Simulation summary

At the RPBE//r²SCAN+rVV10 level, the removal of one surface atom as NbF(g) on originally bare NbN(100) in which 2.6 N per nm² were replaced by 3 F apiece (surface unit cell of 0.78 nm²) (remark: not checked against measurements; an upper bound) shows a lowest-energy removal cost among the sites examined, any ligands taken off the surface of 6.36 eV.
At the r²SCAN level, V_OH defect (one H inside an O vacancy) in a-In-Hf-Zn-O with In:Hf:Zn = 3:1:2 (charge state 0, H bonded to In (1.84 Å) and Zn (2.00 Å), closest O 2.37 Å away from H) (remark: a learned potential made the glass) shows a Bader charge of H of -0.47 e.
According to r²SCAN+rVV10, a gain peak (mostly the O-H stretch of OH bonded to Hf and Si) in the infrared difference spectrum (after less before, reacting groups only, field normal to the surface, 20 cm-1 line width) of the step O-H* + Hf(NEt2)4 → O-Hf(NEt2)3* + HNEt2 on α-cristobalite SiO2(101) with 4.9 single silanols per nm² (1.6 nm² cell) (remark: such values missed their lab check in r2SCAN+rVV10; the product may have lower forms) has a vibrational frequency in the harmonic approximation of 3685 cm-1.
According to DD-RSH-CAM, palladium incorporated on the lanthanum sublattice in rhombohedral perovskite lanthanum aluminium oxide has a shortest Pd–O separation, defect charge +1 of 1.85 Å, a palladium displacement from the lattice site in the +1 charge state of 1.00 Å, a shortest Pd–O separation, defect charge 0 of 2.03 Å, a palladium displacement from the lattice site in the 0 charge state of 0.92 Å, a shortest Pd–O separation, defect charge -1 of 2.15 Å and a palladium displacement from the lattice site in the -1 charge state of 0.75 Å.
According to a mean-field microkinetic model on optB88-vdW//rev-vdW-DF2 (worse than guessing on published processes), thermal ALD of NiSi on Ni/Si-terminated NiSi(010) (axes b < a < c) from Ni(dmap)2, then SiH3CH3 (doses: 10 Pa for 2 s then 100 Pa for 10 s, with 5 s purges, dmap: 1-dimethylamino-2-propoxide) (remark: this model missed its lab check; growth from the precursor alone may be false; the precursor already loosens a ligand as it lands; the model has no sink for the precursor's carbon, so any that stays limits growth; saturation is unsure, as dense layers rebuild the surface; unlimited, CVD-like growth from an endless supply of gas, off the film's composition, with solid C favoured; not yet steady) has a net areal density of Ni atoms added per cycle at 400 °C of 59 atoms/nm² and a net areal density of Si atoms added per cycle at 400 °C of 120 atoms/nm².
At the DLPNO-CCSD(T)/CBS//B3LYP-D4 plus ωB97M-V/SMD solvation level, SiF3-SiH2CH3 + OH⁻ in water, Si-Si bond cleavage (cluster model of C-doped silicon) (with 3 extra explicit water molecules and 1 M etchant, via an associative route) (remark: this method missed its lab check) shows a ΔG‡(25 °C, largest rise from reactants or any earlier minimum) of 97.7 kJ mol⁻¹ and a base-10 logarithm of the per-bond Eyring rate in s⁻¹ at 25 °C and an etchant concentration of 1 mol L⁻¹ of -4.3.
At the r²SCAN level, wurtzite CdSe (P63mc) with Al on 6.25% of the Cd sites (1.1×10²¹ cm⁻³) (periodic array of neutral dopants, at the undoped r2SCAN+rVV10 lattice, no spin-orbit coupling) (remark: not checked against measurements) shows a height of the Fermi level above the conduction band bottom in the undoped crystal with the same free-electron density and a uniform neutralising background of 1.508 eV.
At the transition-state theory on RPBE with r²SCAN+rVV10's prefactor level, a single N adatom on the Mo(211) surface (remark: the same calculation in r2SCAN+rVV10 missed its lab check on barriers) shows an adatom hop rate per path along the easy diffusion direction at 25 °C of 43 s⁻¹, an adatom hop rate per path along the easy diffusion direction at 100 °C of 8200 s⁻¹, an adatom hop rate per path along the easy diffusion direction at 250 °C of 3.3e+06 s⁻¹ and an adatom hop rate per path along the easy diffusion direction at 400 °C of 9.2e+07 s⁻¹.
At the rev-vdW-DF2 level, CHOH on ruthenium(0001) with a Me-amd precoverage of 3.1 per nm² (1.59 nm² cell, Me-amd: N,N'-dimethylacetamidinate) (remark: an adsorbed state may be short-lived) shows a minimum bond length from adsorbed-species carbon to surface ruthenium of 2.03 Å, a minimum bond length from adsorbed-species oxygen to surface ruthenium of 2.25 Å, an intramolecular C–H bond length of the adsorbed species of 1.11 Å, an intramolecular C–O bond length of the adsorbed species of 1.45 Å and an intramolecular O–H bond length of the adsorbed species of 1.02 Å.
At the ωB97M-V/SMD//B3LYP-D4 with 12 explicit outer waters level, the formation of [CeF5(H2O)]²⁻ and 2 H2O from [CeF4(H2O)3]⁻ and F⁻ in water (remark: this method missed its lab check; the method's mean absolute error on like measurements is 2.5 log units) shows a log10 K_assoc at T = 25 °C of -2.4 and a standard Gibbs free energy change for the reaction at 25 °C of 13.7 kJ mol⁻¹.
According to rev-vdW-DF2, SiHCl3 adsorbed on the mixed cobalt/silicon-terminated (100) face of CoSi already covered with 4.3 PF3 species per square nanometer (1.17 nm² surface supercell) (remark: this method missed its lab check on clean surfaces; an adsorbed state may be short-lived; a pose with a barely broken bond is lower; it may split as it lands; it binds differently on the clean surface) has an E_ads − E_ads(clean surface), positive if weaker of 0.55 eV.
At the r²SCAN level, a Zn atom (bonded to 4 O; 3.79 Å from the defect) at interstitial H (charge -1; as a hydroxyl; nearest metals Ga at 2.4 Å, Zn at 2.4 Å, Zn at 2.8 Å, Zn at 3.0 Å and Zn at 3.1 Å) in amorphous gallium-zinc oxide (1:5 Ga:Zn) (remark: not checked against measurements; a learned potential made the glass; metals trap two of the electrons, and in HSE06 such forms are almost never as stable as charge +1; includes a lasting rearrangement of the glass; without the cell's charged background, about 0.2 eV higher per unit of positive charge; with the core hole its sign may differ) shows a Zn 1s binding energy shift without final-state effects, relative to the Zn average in the defect-free film of -0.16 eV and an initial-state zinc 1s core-electron binding energy minus that of the same atom without the defect of -0.35 eV.